Computed values

HISS predicts that LaCoBC [P4/nmm] has a density of states within about 0.4 eV of the Fermi level of 0.370 states/eV per atom, a spin polarisation near the Fermi level of -53.30 % and a largest spin moment on one atom of 1.785 μB.
HSE06 gives the V(C)^{0} defect (site 1 of 5) in TiSi3TaC5 [P3m1] (40-atom cell) a density of states within about 0.4 eV of the Fermi level of 0.128 states/eV per atom.